| Formula | System | Method | Remark | Isotropic ¹⁷O hyperfine coupling a [MHz] | Axial ¹⁷O hyperfine coupling b (A∥ = a + 2b) [MHz] | Quadrupole coupling eQVzz/h of ¹⁷O [MHz] | Net spin on the atom (in its Voronoi cell) [electrons] |
|---|---|---|---|---|---|---|---|
| baddeleyite-type HfO2 | Al_Hf–Lu_Hf pair, charge -1, spin 1/2, about C1 symmetry, nucleus: O with 3 Hf at 2.10 to 2.15 Å and 1 O at 2.18 Å, 2.18 Å from the atom with the most spin | DD-PBE0 on HSE06 geometries | this charge is never the stable one | -67.4 | -67.5 | -5.73 | 0.408 |